DFT results

| Compound | Space group | System | Functional | Average distance between the defect C atom and 2 neighboring O atoms [Å] | Average distance between the defect Al atom and 3 neighboring O atoms [Å] | Total spin magnetic moment [μ_B] |
|---|---|---|---|---|---|---|
| HfZrO4 | Pc | Al on Zr's site next to C on O's site, polar orthorhombic phase, Hf and Zr in alternate (001) planes, charge +3, at a 3-fold site of O, C1 symmetry | r2SCAN | 1.300 | 1.831 | 0 |